Relaxed structures from a DFT study of Cu on Al's site in Al8SbAs7 (F-43m)

They can include metastable forms and reference structures, such as a clean host or a free molecule. Learned potentials proposed many of the starting structures, and made any amorphous part.

A periodic cell (Al63As56CuSb8, charge -2), relaxed in r2SCAN:
128
Lattice="-11.485 0 11.485 0 11.485 11.485 -11.485 11.485 0" pbc="T T T"
As -5.731 2.871 2.872
As -2.872 5.739 2.868
As -8.614 5.754 2.871
As -11.484 8.628 2.868
As -5.748 8.614 2.866
As -14.341 11.486 2.868
Al -4.302 4.316 4.317
Al -7.17 7.185 4.316
Al -10.011 10.084 4.275
Al -12.886 12.961 4.275
As -2.871 2.865 5.739
Sb -11.489 5.744 5.746
As -5.743 5.744 5.744
As -14.357 8.612 5.745
As -8.62 8.614 5.739
As -2.869 8.618 5.748
Sb -17.224 11.481 5.746
As -11.486 11.484 5.724
As -8.615 2.87 5.755
Al -10.055 12.916 7.149
Al -7.17 4.315 7.184
Al -9.98 7.237 7.237
Al -4.31 7.178 7.175
Al -7.231 9.989 7.225
Al -12.908 10.062 7.163
Al -15.733 12.991 7.237
Al -12.983 15.741 7.226
As -11.484 2.867 8.631
As -5.747 2.865 8.614
As -14.355 5.742 8.616
As -8.619 5.74 8.613
As -2.871 5.749 8.616
As -17.226 8.613 8.615
As -11.491 8.613 8.614
As -5.738 8.616 8.616
As -20.101 11.485 8.631
As -14.357 11.479 8.613
As -8.615 11.49 8.606
As -2.863 11.486 8.624
As -11.481 14.356 8.605
As -5.751 14.355 8.615
As -8.614 17.219 8.614
As -11.482 20.108 8.625
Al -7.23 7.226 9.99
Al -9.985 9.987 9.988
Al -12.982 12.985 9.988
Al -15.745 15.74 9.989
Al -10.008 4.274 10.084
Al -12.907 7.162 10.063
Al -4.298 10.049 10.051
Al -15.806 10.062 10.062
Al -7.173 12.909 10.053
Al -18.696 12.962 10.085
Al -10.061 15.797 10.052
Al -12.921 18.673 10.05
As -14.339 2.867 11.487
Sb -17.224 5.744 11.482
As -11.486 5.721 11.485
As -20.102 8.63 11.485
As -14.357 8.612 11.481
As -8.616 8.605 11.491
As -17.247 11.483 11.483
Sb -11.489 11.48 11.482
As -5.733 11.485 11.486
As -20.137 14.319 11.5
As -14.366 14.355 11.49
As -8.613 14.358 11.481
Sb -17.229 17.228 11.505
As -11.485 17.237 11.485
As -14.347 20.109 11.489
Sb -22.86 11.597 11.598
Al -10.056 7.148 12.916
Al -7.173 10.052 12.91
Al -15.822 12.914 12.914
Al -4.286 12.917 12.917
Al -18.764 15.692 12.93
Al -12.918 15.797 12.909
Al -10.053 18.684 12.916
Al -12.926 21.528 12.923
Al -12.887 4.274 12.963
Al -15.734 7.237 12.991
Al -12.983 9.987 12.986
Al -18.697 10.085 12.961
Cu -21.406 13.049 13.05
Al -9.992 12.978 12.978
Al -7.232 15.738 12.984
Al -15.726 18.729 12.973
As -20.137 11.499 14.32
As -22.957 14.318 14.319
As -11.481 8.605 14.356
As -5.751 8.613 14.356
As -14.365 11.49 14.356
As -8.612 11.481 14.358
As -17.244 14.352 14.352
As -11.489 14.358 14.358
As -20.103 17.21 14.353
As -14.356 17.219 14.356
Al -12.982 7.226 15.742
Al -15.746 9.989 15.74
Al -18.763 12.93 15.692
Al -7.231 12.983 15.739
Al -21.526 15.691 15.692
Al -9.986 15.738 15.738
Al -12.97 18.728 15.722
Al -15.724 21.483 15.721
Al -10.061 10.051 15.798
Al -12.917 12.909 15.797
Al -15.81 15.782 15.783
Al -18.672 18.644 15.783
As -8.614 8.613 17.22
Sb -17.227 11.506 17.229
As -11.485 11.485 17.237
As -20.104 14.352 17.21
As -14.355 14.355 17.219
Sb -22.951 17.227 17.227
As -17.231 17.222 17.225
Al -18.673 15.781 18.645
Al -12.92 10.05 18.674
Al -10.053 12.916 18.686
Al -15.725 12.973 18.73
Al -12.97 15.72 18.731
Al -21.484 18.728 18.729
Al -15.797 18.655 18.659
Al -18.734 21.484 18.73
Al -12.925 12.92 21.529
Al -15.724 15.72 21.486
Al -18.733 18.728 21.485
Al -21.535 21.53 21.53

A periodic cell (Al63As56CuSb8, charge -1, atomic moments summing to 0.6 μB), relaxed in r2SCAN:
128
Lattice="-11.485 0 11.485 0 11.485 11.485 -11.485 11.485 0" pbc="T T T"
As -0.031 2.817 2.819
As -8.666 11.459 2.821
As -5.732 2.875 2.876
As -2.873 5.748 2.876
As -8.61 5.755 2.876
As -11.476 8.615 2.883
As -5.737 8.614 2.876
As -14.358 11.493 2.886
Al -4.303 4.318 4.319
Al -7.166 7.184 4.319
Al -10.022 10.065 4.302
Al -12.909 12.949 4.303
As -2.873 2.876 5.75
Sb -11.484 5.746 5.744
As -5.739 5.746 5.748
As -8.61 8.613 5.748
Sb -17.225 11.485 5.745
As -11.49 11.483 5.732
As -8.628 14.343 5.718
As -8.61 2.875 5.755
As -2.859 8.624 5.764
Al -7.167 4.318 7.185
Al -9.983 7.24 7.239
Al -4.306 7.18 7.18
Al -7.228 9.989 7.239
Al -12.913 10.056 7.168
Al -10.059 12.913 7.158
Al -15.731 12.987 7.24
Al -12.98 15.745 7.238
As -11.477 2.885 8.613
As -8.61 5.75 8.612
As -2.86 5.765 8.625
As -11.491 8.614 8.614
As -5.723 8.623 8.625
As -20.083 11.493 8.614
As -14.355 11.479 8.614
As -8.616 11.491 8.61
As -17.22 14.361 8.614
As -11.48 14.357 8.61
As -5.755 14.356 8.609
As -8.615 17.217 8.609
Al -7.225 7.235 9.994
Al -9.988 9.988 9.99
Al -12.98 12.982 9.99
Al -15.732 15.746 9.992
Al -10.021 4.3 10.063
Al -12.913 7.168 10.057
Al -15.8 10.056 10.057
Al -4.299 10.064 10.068
Al -7.177 12.915 10.053
Al -18.667 12.951 10.064
Al -10.056 15.795 10.053
Al -12.904 18.674 10.068
As -8.667 2.818 11.456
As -14.357 2.885 11.493
Sb -17.225 5.747 11.488
As -11.491 5.729 11.479
As -20.085 8.617 11.494
As -14.356 8.613 11.48
As -8.616 8.606 11.491
As -17.237 11.482 11.479
Sb -11.485 11.484 11.484
As -5.743 11.492 11.494
As -14.361 14.356 11.49
As -8.612 14.36 11.484
Sb -17.231 17.223 11.502
As -11.477 17.23 11.493
As -14.325 20.129 11.495
Sb -22.867 11.592 11.591
Al -12.907 4.3 12.949
Al -10.06 7.154 12.911
Al -7.177 10.05 12.914
Al -15.812 12.912 12.911
Al -4.299 12.921 12.921
Al -18.771 15.683 12.931
Al -12.918 15.795 12.913
Al -10.048 18.674 12.92
Al -15.731 7.241 12.989
Al -12.98 9.989 12.983
Al -18.668 10.067 12.95
Al -9.99 12.98 12.98
Al -7.233 15.738 12.986
Al -15.723 18.731 12.975
Al -12.931 21.527 12.993
Cu -21.39 13.069 13.067
As -8.627 5.716 14.342
As -17.25 14.344 14.341
As -11.479 8.607 14.355
As -5.754 8.606 14.355
As -14.36 11.491 14.355
As -8.61 11.483 14.359
As -11.487 14.361 14.358
As -14.361 17.218 14.354
Al -12.978 7.236 15.744
Al -15.729 9.989 15.743
Al -18.769 12.932 15.684
Al -7.232 12.984 15.739
Al -21.524 15.683 15.683
Al -9.984 15.737 15.738
Al -12.98 18.72 15.729
Al -15.737 21.472 15.729
Al -10.054 10.05 15.793
Al -12.917 12.915 15.793
Al -15.817 15.781 15.778
Al -18.676 18.636 15.779
As -8.614 8.606 17.216
Sb -17.228 11.496 17.226
As -11.476 11.492 17.226
As -14.361 14.357 17.215
Sb -22.955 17.224 17.225
As -17.235 17.219 17.22
As -14.36 20.095 17.231
Al -18.676 15.78 18.637
Al -12.902 10.065 18.674
Al -10.049 12.92 18.673
Al -15.721 12.978 18.733
Al -12.98 15.73 18.718
Al -21.479 18.732 18.732
Al -15.801 18.653 18.655
Al -18.725 21.472 18.718
As -14.328 11.491 20.129
As -14.359 17.229 20.097
As -22.96 20.129 20.131
As -17.224 20.095 20.097
Al -12.932 12.991 21.523
Al -15.738 15.73 21.475
Al -18.725 18.719 21.476
Al -21.462 21.528 21.525

A periodic cell (Al31As28CuSb4, charge +2), relaxed in HSE06 with forces of up to 0.10 eV/Å left:
64
Lattice="0 11.485 0 -11.485 0 0 0 0 11.485" pbc="T T T"
As -2.893 2.874 0.014
Sb -5.74 5.748 -0.001
As -8.613 8.592 0.014
Sb -11.368 0.12 0.152
Al -4.33 1.416 1.426
Al -7.276 4.212 1.435
Al -1.438 4.311 1.394
Al -10.073 7.156 1.425
Al -7.175 10.049 1.392
Al -4.229 7.259 1.459
Al -1.473 10.012 1.542
Cu -9.856 1.629 1.581
As -5.754 2.874 2.836
As -8.612 5.736 2.836
As -2.89 0.011 2.871
As -0.071 2.786 2.853
As -2.885 5.725 2.866
As -11.475 8.597 2.873
As -5.764 8.602 2.866
As -8.702 11.414 2.852
Al -7.302 1.538 4.163
Al -9.947 4.187 4.162
Al -1.516 7.237 4.212
Al -4.251 9.97 4.212
Al -1.475 1.402 4.342
Al -4.336 4.303 4.294
Al -7.182 7.15 4.297
Al -10.087 10.014 4.344
As -2.889 2.882 5.729
As -5.743 5.741 5.729
Sb -0.018 5.716 5.718
As -8.606 8.598 5.728
Sb -5.77 11.47 5.718
As -0.013 11.478 5.744
As -8.622 2.866 5.758
As -2.876 8.611 5.754
Al -10.07 1.416 7.162
Al -4.246 1.523 7.233
Al -1.518 4.239 7.24
Al -7.166 4.322 7.16
Al -9.964 7.24 7.232
Al -4.318 7.169 7.163
Al -7.249 9.969 7.239
Al -1.431 10.056 7.168
As -8.593 0.035 8.597
As -11.451 2.893 8.596
As -5.744 2.882 8.594
As -8.606 5.744 8.595
As -2.866 5.771 8.613
As -5.716 8.623 8.613
As -0.013 8.644 8.645
As -2.843 11.473 8.644
Al -7.165 1.465 10.04
Al -1.468 1.58 9.983
Al -10.022 4.322 10.039
Al -4.249 4.26 9.956
Al -7.226 7.238 9.955
Al -9.906 10.019 9.984
Al -1.426 7.174 10.068
Al -4.313 10.061 10.069
As -8.665 2.823 11.435
As -5.756 0.012 11.472
As -11.478 5.729 11.471
As -2.829 8.657 11.475

A periodic cell (Al31As28CuSb4, charge +1, net moment 1 μB), relaxed in HSE06:
64
Lattice="0 11.485 0 -11.485 0 0 0 0 11.485" pbc="T T T"
As -2.905 2.875 0.004
As -8.612 8.582 0.004
Sb -11.385 0.102 0.13
Al -4.335 1.411 1.424
Al -7.279 4.209 1.428
Al -1.455 4.308 1.411
Al -10.077 7.152 1.424
Al -7.18 10.032 1.411
Al -4.247 7.24 1.466
Al -1.476 10.011 1.538
Cu -9.869 1.619 1.588
As -0.084 2.787 2.836
As -5.768 2.862 2.837
As -8.625 5.72 2.837
As -8.701 11.404 2.835
As -2.895 5.728 2.866
As -5.759 8.592 2.866
As -0.005 8.587 2.877
As -2.9 11.483 2.877
Al -7.298 1.505 4.179
Al -9.983 4.189 4.18
Al -1.521 7.223 4.238
Al -4.264 9.966 4.237
Al -1.476 1.406 4.333
Al -4.344 4.296 4.293
Al -7.192 7.144 4.293
Al -10.081 10.011 4.333
As -8.633 2.854 5.736
As -2.899 2.871 5.731
As -5.753 5.735 5.728
Sb -0.018 5.713 5.716
As -8.617 8.588 5.731
Sb -5.774 11.469 5.716
As -0.018 11.47 5.738
As -2.878 8.61 5.757
Al -10.075 1.412 7.161
Al -4.259 1.507 7.235
Al -1.517 4.241 7.229
Al -7.181 4.306 7.154
Al -9.98 7.228 7.235
Al -4.323 7.164 7.166
Al -7.247 9.97 7.229
Al -1.433 10.054 7.179
As -8.602 0.018 8.592
As -11.47 2.885 8.592
As -5.754 2.874 8.594
As -8.614 5.733 8.594
As -2.87 5.76 8.61
As -5.728 8.617 8.61
As -0.007 8.639 8.646
As -2.848 11.48 8.646
Al -7.178 1.454 10.042
Al -1.463 1.567 10.013
Al -10.033 4.309 10.041
Al -4.264 4.259 9.967
Al -7.229 7.223 9.967
Al -9.92 10.024 10.013
Al -1.432 7.171 10.067
Al -4.316 10.055 10.067
As -8.671 2.817 11.43
Sb -5.749 5.738 11.476
As -0.005 5.723 11.474
As -2.841 8.646 11.482
As -5.764 11.482 11.473

A periodic cell (Al31As28CuSb4, net moment 2 μB), relaxed in HSE06:
64
Lattice="0 11.485 0 -11.485 0 0 0 0 11.485" pbc="T T T"
As -2.882 2.866 0.005
Sb -5.74 5.746 0
As -8.62 8.604 0.004
Sb -11.403 0.083 0.107
Al -4.325 1.42 1.432
Al -7.266 4.22 1.436
Al -1.425 4.286 1.425
Al -10.066 7.161 1.432
Al -7.2 10.061 1.425
Cu -9.892 1.594 1.542
Al -4.245 7.242 1.477
Al -1.472 10.014 1.5
As -2.882 0 2.873
As -0.029 2.809 2.869
As -5.758 2.871 2.851
As -8.615 5.728 2.851
As -2.878 5.727 2.865
As -5.759 8.609 2.865
As -0.001 8.604 2.873
As -8.677 11.457 2.869
Al -7.277 1.499 4.21
Al -9.987 4.21 4.21
Al -1.504 7.226 4.24
Al -4.26 9.982 4.24
Al -1.452 1.421 4.324
Al -4.329 4.3 4.299
Al -7.187 7.158 4.299
Al -10.066 10.034 4.324
As -8.619 2.867 5.749
As -2.886 2.872 5.736
As -5.746 5.74 5.733
Sb -0.005 5.729 5.73
As -8.615 8.6 5.736
As -2.876 8.61 5.747
Sb -5.757 11.482 5.73
As -0.011 11.475 5.746
Al -10.064 1.422 7.171
Al -4.252 1.502 7.238
Al -1.502 4.243 7.233
Al -7.174 4.312 7.169
Al -9.984 7.234 7.238
Al -4.317 7.169 7.171
Al -7.243 9.984 7.233
Al -1.436 10.05 7.179
As -8.607 0.013 8.607
As -11.473 2.879 8.607
As -5.743 2.876 8.603
As -8.61 5.743 8.603
As -2.868 5.754 8.612
As -5.733 8.618 8.612
As -0.007 8.627 8.633
As -2.859 11.479 8.633
Al -1.462 1.513 10.012
Al -4.254 4.254 9.984
Al -7.232 7.232 9.984
Al -9.974 10.024 10.012
Al -7.184 1.463 10.052
Al -10.023 4.303 10.052
Al -1.431 7.17 10.066
Al -4.316 10.056 10.066
As -8.642 2.844 11.45
As -5.76 0.004 11.479
As -11.482 5.726 11.479
As -2.854 8.632 11.482

A periodic cell (Al31As28CuSb4), relaxed in HSE06:
64
Lattice="0 11.485 0 -11.485 0 0 0 0 11.485" pbc="T T T"
As -2.902 2.893 0.01
As -8.593 8.584 0.01
As -2.838 8.648 0.001
Sb -11.391 0.095 0.126
Al -4.33 1.419 1.425
Al -7.28 4.206 1.427
Al -1.464 4.333 1.445
Al -10.068 7.156 1.424
Al -7.153 10.022 1.445
Al -4.242 7.244 1.484
Al -1.471 10.015 1.545
Cu -9.891 1.595 1.617
As -0.095 2.801 2.785
As -5.77 2.861 2.843
As -8.626 5.716 2.843
As -8.686 11.392 2.785
As -2.895 0.005 2.886
As -2.898 5.75 2.882
As -11.481 8.591 2.885
As -5.736 8.588 2.882
Al -7.297 1.465 4.173
Al -10.021 4.189 4.173
Al -1.455 1.44 4.311
Al -4.341 4.297 4.298
Al -7.189 7.145 4.298
Al -1.51 7.231 4.262
Al -10.046 10.031 4.311
Al -4.255 9.976 4.262
Sb -5.764 0.004 5.723
As -8.639 2.847 5.704
As -2.89 2.876 5.738
Sb -11.482 5.722 5.723
As -5.751 5.735 5.739
As -8.61 8.596 5.738
As -0.003 11.483 5.724
As -2.864 8.622 5.773
Al -7.192 4.294 7.145
Al -10.065 1.421 7.16
Al -4.245 1.505 7.243
Al -1.503 4.25 7.231
Al -9.982 7.241 7.243
Al -4.315 7.171 7.175
Al -7.236 9.983 7.231
Al -1.414 10.072 7.185
As -8.597 0.021 8.599
As -11.466 2.889 8.599
As -5.752 2.873 8.593
As -8.613 5.734 8.593
As -2.864 5.762 8.614
As -5.724 8.622 8.614
As -2.83 0.011 8.657
As -11.475 8.656 8.657
Al -1.447 1.572 10.047
Al -4.264 4.261 9.973
Al -7.226 7.223 9.973
Al -9.914 10.039 10.047
Al -7.182 1.464 10.057
Al -10.023 4.304 10.057
Al -1.422 7.181 10.067
Al -4.305 10.064 10.067
As -8.68 2.807 11.448
Sb -5.744 5.742 11.482
As -0.006 5.729 11.477
As -5.757 11.481 11.477

A periodic cell (Al31As28CuSb4, charge -2), relaxed in HSE06:
64
Lattice="0 11.485 0 -11.485 0 0 0 0 11.485" pbc="T T T"
As -8.657 2.829 0.006
Sb -5.748 5.738 0.016
Sb -11.389 0.098 0.085
Al -4.317 1.426 1.428
Al -7.282 4.204 1.444
Al -10.06 7.17 1.428
Al -1.448 10.038 1.424
Al -1.418 4.282 1.472
Al -4.248 7.238 1.488
Al -7.204 10.069 1.472
Cu -9.935 1.552 1.562
As -8.636 0.001 2.839
As 0 2.85 2.839
As -2.858 0.003 2.857
As -5.758 2.863 2.865
As -8.623 5.728 2.865
As -2.879 5.743 2.869
As -11.483 8.628 2.857
As -5.743 8.607 2.869
Al -7.269 1.439 4.218
Al -10.047 4.217 4.218
Al -1.484 7.238 4.238
Al -4.248 10.002 4.238
Al -1.41 1.476 4.274
Al -4.323 4.299 4.299
Al -7.187 7.164 4.299
Al -10.01 10.077 4.274
Sb -5.735 0.009 5.747
As 0.001 0.002 5.719
As -8.623 2.863 5.727
As -2.88 2.869 5.736
As -5.751 5.735 5.739
Sb -11.477 5.752 5.747
As -8.617 8.606 5.736
As -2.872 8.614 5.739
Al -10.06 1.426 7.173
Al -4.246 1.498 7.242
Al -1.491 4.243 7.231
Al -7.19 4.296 7.169
Al -9.988 7.24 7.242
Al -4.315 7.171 7.17
Al -7.243 9.995 7.231
Al -1.426 10.06 7.164
As -5.752 2.864 8.611
As -0.005 2.864 8.619
As -8.622 5.734 8.611
As -2.877 5.742 8.613
As -5.744 8.609 8.613
As -0.008 8.617 8.611
As -8.623 11.481 8.619
As -2.87 11.478 8.611
Al -1.457 1.434 10.032
Al -4.26 4.241 10
Al -7.245 7.226 10
Al -10.052 10.029 10.032
Al -7.214 1.466 10.078
Al -10.02 4.272 10.078
Al -1.431 7.169 10.056
Al -4.317 10.055 10.056
As -2.866 2.864 11.483
As -0.005 5.726 11.482
As -8.622 8.62 11.483
As -2.871 8.615 11.476
As -5.76 11.481 11.482

A periodic cell (Al31As28CuSb4, charge -1, net moment 1 μB), relaxed in HSE06 with forces of up to 0.11 eV/Å left:
64
Lattice="0 11.485 0 -11.485 0 0 0 0 11.485" pbc="T T T"
As -2.885 2.883 0.008
Sb -5.746 5.739 0.007
As -8.604 8.601 0.008
Sb -11.4 0.086 0.093
Al -4.323 1.424 1.427
Al -7.286 4.2 1.442
Al -10.063 7.163 1.427
Al -1.443 4.311 1.457
Al -4.24 7.246 1.489
Al -7.176 10.044 1.457
Al -1.467 10.019 1.497
Cu -9.921 1.566 1.59
As -0.052 2.829 2.813
As -8.658 11.434 2.813
As -2.877 0.009 2.874
As -5.762 2.861 2.855
As -8.626 5.725 2.855
As -2.89 5.746 2.876
As -11.477 8.609 2.874
As -5.741 8.597 2.876
Al -7.288 1.452 4.191
Al -10.034 4.198 4.192
Al -1.501 7.239 4.246
Al -4.248 9.985 4.247
Al -1.434 1.46 4.295
Al -4.332 4.298 4.299
Al -7.188 7.154 4.299
Al -10.026 10.053 4.295
Sb -5.747 0.009 5.736
As 0 0.002 5.721
As -8.629 2.857 5.718
As -2.887 2.874 5.737
Sb -11.478 5.739 5.736
As -5.75 5.736 5.738
As -8.612 8.599 5.737
As -2.868 8.618 5.759
Al -10.061 1.425 7.165
Al -4.239 1.501 7.25
Al -1.503 4.247 7.234
Al -7.191 4.296 7.156
Al -9.985 7.247 7.249
Al -4.316 7.171 7.171
Al -7.239 9.984 7.234
Al -1.419 10.067 7.173
As -8.605 0.011 8.606
As -11.475 2.881 8.606
As -5.752 2.871 8.6
As -8.615 5.735 8.601
As -2.871 5.757 8.614
As -5.73 8.615 8.614
As -0.002 8.641 8.638
As -2.845 11.484 8.638
Al -1.459 1.517 10.031
Al -4.258 4.248 9.982
Al -7.238 7.229 9.982
Al -9.97 10.027 10.031
Al -7.195 1.466 10.064
Al -10.021 4.292 10.063
Al -1.425 7.174 10.063
Al -4.312 10.061 10.063
As -8.668 2.818 11.464
As -0.003 5.727 11.479
As -2.853 8.634 11.478
As -5.759 11.483 11.48

A periodic cell (Al31As28CuSb4, charge +2), relaxed in DD-RSH-CAM:
64
Lattice="0 11.485 0 -11.485 0 0 0 0 11.485" pbc="T T T"
As -2.899 2.876 0.007
As -8.611 8.588 0.006
Sb -11.357 0.13 0.166
Al -4.332 1.412 1.423
Al -7.273 4.214 1.42
Al -1.449 4.319 1.39
Al -10.074 7.156 1.424
Al -4.231 7.255 1.45
Al -7.169 10.038 1.391
Al -1.465 10.022 1.541
Cu -9.831 1.655 1.619
As -5.755 2.874 2.833
As -8.613 5.731 2.833
As -2.893 0.008 2.875
As -0.105 2.815 2.871
As -2.893 5.728 2.862
As -11.48 8.594 2.875
As -5.758 8.595 2.862
As -8.673 11.382 2.871
Al -7.298 1.534 4.161
Al -9.954 4.189 4.161
Al -1.52 7.229 4.212
Al -4.257 9.968 4.212
Al -1.48 1.401 4.348
Al -4.34 4.304 4.294
Al -7.184 7.148 4.293
Al -10.086 10.005 4.347
As -2.898 2.878 5.73
As -5.744 5.745 5.727
Sb -0.025 5.721 5.723
As -8.608 8.589 5.731
Sb -5.766 11.462 5.722
As -0.013 11.473 5.741
As -8.623 2.864 5.755
As -2.873 8.614 5.756
Al -10.074 1.414 7.162
Al -4.258 1.523 7.232
Al -1.519 4.239 7.232
Al -7.164 4.323 7.156
Al -9.964 7.229 7.232
Al -4.318 7.169 7.163
Al -7.248 9.969 7.232
Al -1.429 10.059 7.173
As -8.592 0.031 8.591
As -11.457 2.895 8.592
As -5.747 2.884 8.596
As -8.602 5.739 8.596
As -2.86 5.772 8.61
As -5.714 8.627 8.61
As -0.007 8.644 8.643
As -2.843 11.481 8.643
Al -7.167 1.465 10.04
Al -1.46 1.577 9.99
Al -10.022 4.321 10.039
Al -4.254 4.267 9.954
Al -7.22 7.233 9.953
Al -9.91 10.026 9.989
Al -1.424 7.178 10.069
Al -4.309 10.063 10.069
As -8.655 2.833 11.417
As -5.756 0.006 11.469
As -11.48 5.732 11.47
Sb -5.738 5.749 11.48
As -2.825 8.662 11.48

A periodic cell (Al31As28CuSb4, charge +1, net moment 1 μB), relaxed in DD-RSH-CAM:
64
Lattice="0 11.485 0 -11.485 0 0 0 0 11.485" pbc="T T T"
As -2.908 2.876 0.002
As -8.611 8.58 0.002
Sb -11.385 0.102 0.127
Al -4.336 1.41 1.423
Al -7.282 4.205 1.419
Al -1.463 4.314 1.409
Al -10.077 7.151 1.423
Al -7.173 10.024 1.409
Al -4.246 7.241 1.464
Al -1.474 10.013 1.537
Cu -9.86 1.628 1.616
As -5.769 2.863 2.833
As -8.624 5.718 2.833
As -0.11 2.809 2.852
As -2.9 5.731 2.867
As -5.756 8.588 2.867
As -0.005 8.587 2.877
As -8.679 11.378 2.852
As -2.901 11.483 2.877
Al -7.298 1.505 4.177
Al -9.982 4.19 4.177
Al -1.523 7.224 4.235
Al -4.263 9.965 4.235
Al -1.483 1.407 4.337
Al -4.346 4.296 4.292
Al -7.192 7.141 4.291
Al -10.08 10.005 4.337
As -8.634 2.853 5.736
As -2.904 2.872 5.733
As -5.753 5.735 5.728
Sb -0.021 5.715 5.717
As -8.615 8.583 5.733
Sb -5.772 11.466 5.717
As -0.018 11.47 5.736
As -2.877 8.611 5.759
Al -10.076 1.411 7.161
Al -4.26 1.509 7.237
Al -1.52 4.24 7.229
Al -7.181 4.306 7.153
Al -9.978 7.227 7.237
Al -4.324 7.164 7.166
Al -7.247 9.968 7.229
Al -1.432 10.056 7.18
As -8.6 0.017 8.589
As -11.47 2.887 8.589
As -5.755 2.875 8.592
As -8.613 5.732 8.592
As -2.869 5.762 8.61
As -5.726 8.618 8.61
As -0.007 8.64 8.646
As -2.848 11.481 8.646
Al -7.178 1.457 10.04
Al -1.462 1.569 10.013
Al -10.03 4.309 10.04
Al -4.266 4.259 9.965
Al -7.228 7.222 9.965
Al -9.918 10.025 10.013
Al -1.431 7.172 10.068
Al -4.315 10.056 10.067
As -8.668 2.82 11.418
Sb -5.748 5.739 11.476
As -0.006 5.722 11.472
As -2.84 8.647 11.481
As -5.765 11.482 11.472

A periodic cell (Al31As28CuSb4, net moment 2 μB), relaxed in DD-RSH-CAM:
64
Lattice="0 11.485 0 -11.485 0 0 0 0 11.485" pbc="T T T"
As -2.884 2.866 0.003
As -8.62 8.602 0.003
Sb -11.405 0.081 0.106
Al -4.326 1.42 1.431
Al -7.267 4.219 1.428
Al -1.433 4.293 1.422
Al -10.066 7.16 1.432
Al -7.193 10.053 1.422
Al -4.244 7.242 1.475
Al -1.473 10.013 1.499
Cu -9.885 1.601 1.565
As -5.758 2.873 2.848
As -8.614 5.728 2.848
As -2.883 -0.001 2.873
As -0.055 2.829 2.884
As -2.881 5.729 2.865
As -5.756 8.605 2.865
As -0.002 8.603 2.873
As -8.657 11.431 2.884
Al -7.275 1.5 4.209
Al -9.986 4.211 4.209
Al -1.505 7.226 4.238
Al -4.26 9.981 4.238
Al -1.459 1.42 4.329
Al -4.33 4.3 4.298
Al -7.187 7.156 4.298
Al -10.066 10.027 4.328
As -8.619 2.867 5.749
As -2.891 2.872 5.737
As -5.746 5.741 5.732
Sb -0.006 5.731 5.731
As -8.614 8.595 5.737
As -2.875 8.611 5.747
Sb -5.755 11.48 5.731
As -0.011 11.475 5.745
Al -10.065 1.421 7.172
Al -4.254 1.504 7.239
Al -1.504 4.242 7.233
Al -7.173 4.313 7.168
Al -9.983 7.232 7.239
Al -4.317 7.169 7.171
Al -7.244 9.982 7.233
Al -1.435 10.051 7.178
As -8.606 0.013 8.606
As -11.473 2.881 8.606
As -5.744 2.877 8.602
As -8.609 5.742 8.602
As -2.867 5.755 8.612
As -5.731 8.619 8.612
As -0.007 8.628 8.632
As -2.858 11.48 8.632
Al -1.461 1.514 10.012
Al -4.255 4.254 9.982
Al -7.232 7.231 9.983
Al -9.973 10.025 10.012
Al -7.182 1.466 10.05
Al -10.02 4.304 10.05
Al -1.43 7.171 10.065
Al -4.315 10.056 10.065
As -8.637 2.849 11.438
As -5.759 0.004 11.478
As -11.482 5.727 11.478
Sb -5.739 5.747 11.483
As -2.854 8.633 11.481

A periodic cell (Al31As28CuSb4), relaxed in DD-RSH-CAM:
64
Lattice="0 11.485 0 -11.485 0 0 0 0 11.485" pbc="T T T"
As -2.903 2.894 0.009
As -8.592 8.583 0.009
As -2.837 8.649 0
Sb -11.396 0.091 0.119
Al -4.331 1.418 1.424
Al -7.281 4.206 1.421
Al -1.47 4.336 1.446
Al -10.068 7.155 1.423
Al -7.15 10.017 1.446
Al -4.24 7.246 1.484
Al -1.472 10.014 1.546
Cu -9.884 1.602 1.629
As -0.111 2.812 2.799
As -5.771 2.861 2.841
As -8.626 5.715 2.841
As -8.674 11.375 2.798
As -2.896 0.005 2.885
As -2.901 5.752 2.884
As -11.481 8.59 2.885
As -5.734 8.585 2.884
Al -7.297 1.464 4.172
Al -10.022 4.189 4.172
Al -1.46 1.44 4.315
Al -4.344 4.297 4.297
Al -7.189 7.142 4.298
Al -1.511 7.232 4.262
Al -10.047 10.026 4.315
Al -4.254 9.976 4.262
Sb -5.762 0.004 5.724
As -8.639 2.847 5.703
As -2.893 2.877 5.739
Sb -11.482 5.724 5.724
As -5.751 5.735 5.739
As -8.609 8.593 5.739
As -0.004 11.483 5.723
As -2.864 8.622 5.774
Al -7.193 4.294 7.144
Al -10.065 1.421 7.159
Al -4.243 1.506 7.245
Al -1.504 4.25 7.231
Al -9.98 7.243 7.245
Al -4.316 7.171 7.175
Al -7.236 9.982 7.231
Al -1.413 10.073 7.186
As -8.596 0.021 8.597
As -11.465 2.89 8.597
As -5.751 2.873 8.591
As -8.613 5.735 8.591
As -2.863 5.763 8.614
As -5.723 8.623 8.614
As -2.83 0.01 8.658
As -11.476 8.656 8.658
Al -1.447 1.575 10.046
Al -4.264 4.261 9.972
Al -7.225 7.222 9.972
Al -9.911 10.039 10.046
Al -7.18 1.465 10.053
Al -10.021 4.306 10.053
Al -1.422 7.181 10.068
Al -4.306 10.064 10.068
As -8.672 2.814 11.435
Sb -5.741 5.745 11.483
As -0.006 5.727 11.476
As -5.759 11.48 11.476
